Within RPBE-D3//r2SCAN+rVV10, SiH3 adsorbed on Si(100)-(2×1), with one Cl on each dimer atom (coverage 0.85 per nm², reacted: SiH3Cl (with Cl from the surface, unbound)) (remark: not checked against measurements; other products may be lower) is found to have a reactive chemisorption energy, gas-phase reference (negative = exothermic) of -0.74 eV.

Within ωB97M-V//r2SCAN+rVV10, CH2 on hydroxylated α-quartz SiO2(0001) with 9.7 geminal (Q2) silanols per nm² (coverage 0.70 per nm², reacted: CH3O (with OH from the surface, on Si)) (remark: the same calculation in r2SCAN+rVV10 missed its lab check; other products may be lower) is found to have a reactive chemisorption energy, gas-phase reference (negative = exothermic) of -2.76 eV.